Calculated properties

At the DFT (r2SCAN) level, H_i in orthorhombic FeNi2Rh3 [Cmmm] shows a difference in total cell magnetic moment (with minus without one interstitial H atom) of 0.07 Bohr magnetons and a loss of net moment upon insertion of a single hydrogen atom of -0.07 Bohr magnetons.
According to DFT (r2SCAN), H_i in rhombohedral CaSn2Bi2 [R-3m] has a difference in total cell magnetic moment (with minus without one interstitial H atom) of 0.00 Bohr magnetons.
According to DFT (r2SCAN), H_i in tetragonal CoCuBe2 [P4/mmm] has a difference in total cell magnetic moment (with minus without one interstitial H atom) of 0.00 Bohr magnetons.
At the SCAN level, interstitial H in ThMn2SiC [Cmcm] shows a difference in total cell magnetic moment (with minus without one interstitial H atom) of 0.85 Bohr magnetons.
According to BEEF-vdW, H_i in monoclinic Sc2NiGe6 [C2/m] has a difference in total cell magnetic moment (with minus without one interstitial H atom) of 0.00 Bohr magnetons.
At the DFT (r2SCAN) level, H_i in tetragonal Fe2Ni3Al [P4/mmm] shows a difference in total cell magnetic moment (with minus without one interstitial H atom) of -0.10 Bohr magnetons and a loss of net moment upon insertion of a single hydrogen atom of 0.10 Bohr magnetons.
According to MS2, H_i in orthorhombic Y2NiZn [Amm2] has a difference in total cell magnetic moment (with minus without one interstitial H atom) of 0.00 Bohr magnetons.
According to SCAN, H_i in rhombohedral InAl3O6 [R3] has a difference in total cell magnetic moment (with minus without one interstitial H atom) of 0.69 Bohr magnetons.
At the DFT (r2SCAN) level, H_i in tetragonal InZr4N4 [I4/mmm] shows a difference in total cell magnetic moment (with minus without one interstitial H atom) of 0.00 Bohr magnetons.
According to DFT (r2SCAN), H_i in orthorhombic ZnSnN2 [Pna21] has a difference in total cell magnetic moment (with minus without one interstitial H atom) of 0.00 Bohr magnetons.
At the r²SCAN+rVV10 level, H_i in orthorhombic Ta4SbAs3 [Pmm2] shows a difference in total cell magnetic moment (with minus without one interstitial H atom) of 0.00 Bohr magnetons.
According to DFT (r2SCAN), H_i in orthorhombic YNiTl [Pmma] has a difference in total cell magnetic moment (with minus without one interstitial H atom) of 0.00 Bohr magnetons.
According to DFT (r2SCAN), H_i in cubic Ni6PtSn [Fm-3m] has a difference in total cell magnetic moment (with minus without one interstitial H atom) of -1.19 Bohr magnetons and a loss of net moment upon insertion of a single hydrogen atom of 1.19 Bohr magnetons.
At the DFT (r2SCAN) level, H_i in orthorhombic HfAs2 [Pnma] shows a difference in total cell magnetic moment (with minus without one interstitial H atom) of 0.00 Bohr magnetons.
According to DFT (r2SCAN), H_i in cubic IrCuBe2 [Fm-3m] has a difference in total cell magnetic moment (with minus without one interstitial H atom) of 0.00 Bohr magnetons.
At the DFT (r2SCAN) level, H_i in MnP-type PtGe shows a difference in total cell magnetic moment (with minus without one interstitial H atom) of 0.00 Bohr magnetons.